Computed values

formula  space group  functional  remark  magnetic moment [μ_B/atom]
Li3AlF6  R3  BEEF-vdW  -  0.00
BaTi(PO4)2  C2/m  DFT-r2SCAN  -  0.00
Pb2BrCl3  Pn-3m  r2SCAN+rVV10  -  0.00
Ba2Mg2WSb2O12  C2/m  DFT-r2SCAN  -  0.00
Ho2ZnTiO6  P21/c  DFT-PBEsol  4f moments left out  0.00
BiOBr  Pnma  HSE06+D3  -  0.00
BaS3  P21212  r2SCAN+rVV10  -  0.00
CaIn5N2  R-3m  r2SCAN+rVV10  -  0.00
AgSbS2  Fd-3m  r2SCAN+rVV10  -  0.00
AlB2-type WB2  P6/mmm  DFT-r2SCAN  -  0.00
SrTiCl6  R3  r2SCAN+rVV10  -  0.00
RhPdH4  P4/mmm  DFT-r2SCAN  -  0.00
Tb3AlSi3O12  Ia-3  DFT-r2SCAN  4f moments left out  0.00
PaUCo2  P213  DFT-r2SCAN  the magnetic order is undecided  0.06
RaOs4Sb12  Im-3  DFT-r2SCAN  -  0.00
KSnGeH  P3m1  DFT-HSE06  -  0.00
TlInI2  Amm2  HSE06+D3  -  0.00
BaMo2As2  Cm  r2SCAN+rVV10  -  0.00
SiSe2  Pna21  r2SCAN+rVV10  -  0.00
RuBe2  Fd-3m  DFT-r2SCAN  -  0.21
Li2LaSbS4  C2  DFT-r2SCAN  -  0.00
K4TeSe2  R-3m  r2SCAN+rVV10  -  0.00
RbCd4SnAs2  R-3m  DFT-PBEsol  -  0.00
Ba4Sb6Te9S4  C2/m  DFT-r2SCAN  -  0.00